First-principles data

Within DD-r2SCAN, Cu incorporated on the Y sublattice (Cu_Y) in C-type yttrium oxide (Y site type: 6 × O at mean 2.28 Å, spin polarization 1 μB at q = -1 and 0 μB at q = -2) (remark: it has rearranged away from the named sites; such values missed their lab check) is found to have a relaxation energy (charge -1, from the geometry of charge -2) of 1.69 eV, a Huang Rhys factor (charge -1, from the geometry of charge -2) of 57, an effective phonon energy (charge -1, along the -1/-2 configuration coordinate) of 26 meV, a relaxation energy (charge -2, from the geometry of charge -1) of 1.65 eV, a Huang Rhys factor (charge -2, from the geometry of charge -1) of 63 and an effective phonon energy (charge -2, along the -1/-2 configuration coordinate) of 23 meV. Within DFT-r2SCAN, the W interstitial (W_i) in monoclinic hafnium oxide (N↑ − N↓ equivalent to 1 μB at q = +1 and 0 μB at q = 0) (remark: the spin is unsure; such values missed their lab check) is found to have a relaxation energy (charge +1, from the geometry of charge 0) of 0.86 eV, a Huang Rhys factor (charge +1, from the geometry of charge 0) of 26, an effective phonon energy (charge +1, along the +1/0 configuration coordinate) of 25 meV, a relaxation energy (charge 0, from the geometry of charge +1) of 0.76 eV, a Huang Rhys factor (charge 0, from the geometry of charge +1) of 23 and an effective phonon energy (charge 0, along the +1/0 configuration coordinate) of 24 meV. Ca on a lattice site (Ca_Si) in diamond cubic silicon (Fd-3m, #227) was studied in r2SCAN with HSE06 band edges (remark: a charge may not be stable; not converged with the cell's size; unreliable, as a larger cell changes the relaxation energy greatly), where its relaxation energy (electron capture at charge +1) equals 0.14 eV and its mean phonon energy (electron capture at charge +1) equals 36 meV. The P-P pair (P_Si–P_Si) in quartz (silica) (P3_221, #154) (net magnetization 1 μB (q = -1), 0 μB (q = -2), metastable geometry for q = -2) was studied in DFT-r2SCAN (remark: one charge is never the lowest (negative U); it has rearranged away from the named sites; such values missed their lab check), where its relaxation energy (charge -1, from the geometry of charge -2) equals 2.13 eV and its relaxation energy (charge -2, from the geometry of charge -1) equals 2.15 eV. The Cl-C pair (Cl_C–C_Si) in 4H-silicon carbide (C on h and Si on k, m = 0 μB at charge +3, m = 1 μB at charge +2, q = +2 in a metastable configuration) was studied in HISS (remark: such values missed their lab check), where its relaxation energy (charge +3, from the geometry of charge +2) equals 0.43 eV, its Huang Rhys factor (charge +3, from the geometry of charge +2) equals 5.1, its effective phonon energy (charge +3, along the +3/+2 configuration coordinate) equals 80 meV, its relaxation energy (charge +2, from the geometry of charge +3) equals 0.40 eV, its Huang Rhys factor (charge +2, from the geometry of charge +3) equals 4.9 and its effective phonon energy (charge +2, along the +3/+2 configuration coordinate) equals 76 meV. As incorporated on the O sublattice (As_O) in sapphire (alumina) (N↑ − N↓ equivalent to 1 μB at q = 0 and 0 μB at q = -1) was studied in DFT-HSE06 (remark: such values missed their lab check), where its relaxation energy (charge 0, from the geometry of charge -1) equals 1.16 eV, its Huang Rhys factor (charge 0, from the geometry of charge -1) equals 16, its effective phonon energy (charge 0, along the 0/-1 configuration coordinate) equals 62 meV, its relaxation energy (charge -1, from the geometry of charge 0) equals 1.18 eV, its Huang Rhys factor (charge -1, from the geometry of charge 0) equals 16 and its effective phonon energy (charge -1, along the 0/-1 configuration coordinate) equals 64 meV. The vacancy-Ga pair (V_O–Ga_Hf) in HZO (Pc, #7) (2Hf+1Zr-coordinated O site (mean 2.11 Å), net spin polarization 0 μB in the +1 charge state and 1 μB in the 0 charge state, +1 state taken in its metastable configuration) was studied in DFT-r2SCAN (remark: one charge is never the lowest (negative U); such values missed their lab check), where its relaxation energy (charge +1, from the geometry of charge 0) equals 1.37 eV, its Huang Rhys factor (charge +1, from the geometry of charge 0) equals 43, its effective phonon energy (charge +1, along the +1/0 configuration coordinate) equals 27 meV, its relaxation energy (charge 0, from the geometry of charge +1) equals 1.08 eV, its Huang Rhys factor (charge 0, from the geometry of charge +1) equals 36 and its effective phonon energy (charge 0, along the +1/0 configuration coordinate) equals 24 meV. Pd incorporated on the Ga sublattice (Pd_Ga) in CuAu-I ordered InGaAs2 (N↑ − N↓ equivalent to 1 μB at q = 0 and 0 μB at q = -1) was studied in DD-r2SCAN (remark: such values missed their lab check), where its relaxation energy (charge 0, from the geometry of charge -1) equals 0.14 eV, its Huang Rhys factor (charge 0, from the geometry of charge -1) equals 14, its effective phonon energy (charge 0, along the 0/-1 configuration coordinate) equals 9 meV, its relaxation energy (charge -1, from the geometry of charge 0) equals 0.12 eV, its Huang Rhys factor (charge -1, from the geometry of charge 0) equals 13 and its effective phonon energy (charge -1, along the 0/-1 configuration coordinate) equals 8 meV. Vanadium (V, which isn't a vacancy) on La's site in hexagonal La2O3 (P-3m1) (net spin 2 μB at charge 0 and 3 μB at charge -1) was studied in DFT-r2SCAN (remark: such values missed their lab check), where its relaxation energy (charge 0, from the geometry of charge -1) equals 2.07 eV. The Sn-N pair (Sn_In–N_O) in IGZO (P2/m, #10) (ordered cation sublattice, In site [6 O, avg. 2.19 Å] and O site [1 Ga + 3 In, avg. 2.15 Å], net moment 1 μB (charge +3) and 2 μB (charge +2), charge +2 in a metastable configuration) was studied in HISS (remark: it has rearranged away from the named sites; one charge is never the lowest (negative U); the pair isn't bound at some charges; from an extrapolated curve; such values missed their lab check), where its relaxation energy (charge +2, from the geometry of charge +3) equals 1.31 eV. Within DFT-r2SCAN, Mo incorporated on the Al sublattice (Mo_Al) in wurtzite aluminum nitride (P6_3mc, #186) (N↑ − N↓ equivalent to 2 μB at q = +1 and 1 μB at q = 0) (remark: the spin is unsure; such values missed their lab check) is found to have a relaxation energy (charge +1, from the geometry of charge 0) of 0.72 eV, a Huang Rhys factor (charge +1, from the geometry of charge 0) of 17, an effective phonon energy (charge +1, along the +1/0 configuration coordinate) of 35 meV, a relaxation energy (charge 0, from the geometry of charge +1) of 0.71 eV, a Huang Rhys factor (charge 0, from the geometry of charge +1) of 16 and an effective phonon energy (charge 0, along the +1/0 configuration coordinate) of 35 meV. The Mg-Ge pair (Mg_C–Ge_C) in diamond (carbon) (N↑ − N↓ equivalent to 0 μB at q = 0 and 1 μB at q = -1) was studied in HISS (remark: it has rearranged away from the named sites; such values missed their lab check), where its relaxation energy (charge 0, from the geometry of charge -1) equals 1.68 eV, its Huang Rhys factor (charge 0, from the geometry of charge -1) equals 22, its effective phonon energy (charge 0, along the 0/-1 configuration coordinate) equals 77 meV, its relaxation energy (charge -1, from the geometry of charge 0) equals 0.65 eV, its Huang Rhys factor (charge -1, from the geometry of charge 0) equals 9.5 and its effective phonon energy (charge -1, along the 0/-1 configuration coordinate) equals 69 meV. Rh incorporated on the Ga sublattice (Rh_Ga) in zinc-blende gallium arsenide (N↑ − N↓ equivalent to 0 μB at q = +2 and 1 μB at q = +1) was studied in HISS (remark: one charge would lose its carrier to a band; such values missed their lab check), where its relaxation energy (charge +2, from the geometry of charge +1) equals 0.16 eV, its Huang Rhys factor (charge +2, from the geometry of charge +1) equals 12, its effective phonon energy (charge +2, along the +2/+1 configuration coordinate) equals 13 meV, its relaxation energy (charge +1, from the geometry of charge +2) equals 0.18 eV, its Huang Rhys factor (charge +1, from the geometry of charge +2) equals 12 and its effective phonon energy (charge +1, along the +2/+1 configuration coordinate) equals 14 meV. Cr incorporated on the W sublattice (Cr_W) in tungstenite (tungsten disulfide) (P6_3/mmc, #194) was studied in DD-RSH-CAM (remark: unreliable, as a larger cell changes the relaxation energy greatly; this method missed its lab check on levels), where its relaxation energy (hole capture at charge -1) equals 0.11 eV. Within HISS, the Ti-Mg pair (Ti_Si–Mg_Si) in β-silicon nitride (N↑ − N↓ equivalent to 1 μB at q = -1 and 0 μB at q = -2) (remark: such values missed their lab check) is found to have a relaxation energy (charge -1, from the geometry of charge -2) of 0.95 eV, a Huang Rhys factor (charge -1, from the geometry of charge -2) of 12, an effective phonon energy (charge -1, along the -1/-2 configuration coordinate) of 70 meV, a relaxation energy (charge -2, from the geometry of charge -1) of 1.05 eV, a Huang Rhys factor (charge -2, from the geometry of charge -1) of 12 and an effective phonon energy (charge -2, along the -1/-2 configuration coordinate) of 80 meV. Within HISS, the vacancy-Ag pair (V_O–Ag_Zn) in wurtzite zinc oxide (P6_3mc, #186) (N↑ − N↓ equivalent to 1 μB at q = 0 and 0 μB at q = -1) (remark: one charge is never the lowest (negative U); such values missed their lab check) is found to have a relaxation energy (charge 0, from the geometry of charge -1) of 0.93 eV, a Huang Rhys factor (charge 0, from the geometry of charge -1) of 42, an effective phonon energy (charge 0, along the 0/-1 configuration coordinate) of 19 meV, a relaxation energy (charge -1, from the geometry of charge 0) of 0.98 eV, a Huang Rhys factor (charge -1, from the geometry of charge 0) of 36 and an effective phonon energy (charge -1, along the 0/-1 configuration coordinate) of 23 meV.